Crystal; Symmetry; Case; Functional; Remark; Result; measured
IrMo3; Pm-3n, #223; ε_biax = -1.5% in the (110) plane; PBEsol; -; "density of states N(E) averaged over approximately EF ± 0.2 eV 1.157 states/eV per atom; E_strain 9.993 meV per atom; average in-plane normal stress (+ tensile, − compressive) -6.978 GPa"; -
LiInS; C2/m, #12; -; PBEsol; -; calculated Eg 0.0 eV; -
ordered PbZr0.5Ti0.5O3; P4/mmm, #123; P = 6 GPa; r²SCAN; -; mh* (harmonic average over directions) 0.452 m0; -
AlPtMo3Nb3; R3, #146; -1% axial strain in the [0001] direction; PET-OMAD-S (machine-learned potential); -; V/N 16 Å3/atom; -
HfS2; -; ultrathin sheet; HSE06; -; CBM depth below vacuum 4.9 eV; -
Ga4PAs3; Amm2; -1.5% biaxial strain in the (001) plane; PBEsol+SOC; -; effective mass of electrons 0.06 m0; GaP0.25As0.75 (alloy, F-43m): electron mass 0.15 m_e (5.7e+18 carriers per cm³, 300 K, n-type, reflectivity and Faraday rotation)
InTl; Imma, #74; -; PBE; -; formation enthalpy 0.0 eV atom⁻¹; -
CoRhMoW; Pmmm, #47; P = 7.5 GPa; WC; -; "density of states N(E) averaged over approximately EF ± 0.2 eV 0.551 states/eV per atom; Fermi velocity averaged over the Fermi surface 5.946 10⁵ m/s"; -
NbCrO4; Cmcm, #63; -; r²SCAN; not the ground state; V/N 13 Å3/atom; -
GaNi3Li2; R-3m, #166; -; PBEsol; -; "unit-cell parameter a 4.748 Å; unit cell dimension c 11.65 Å; density 5.686 g/cc; average nearest-neighbor distance 2.500 Å; shortest bond length from Ga to its first coordination sphere 2.377 Å; longest Ga bond length in the first coordination shell 2.377 Å"; -
Ga6N5As; Cm; -; PET-OMat-S (machine-learned potential); -; lowest zone-centre optic mode frequency (negative when imaginary) 72.86 cm^-1; -
Li4GeO4; Cmcm, #63; -; r2SCAN+D3(BJ); -; effective mass of electrons 0.57 m0; -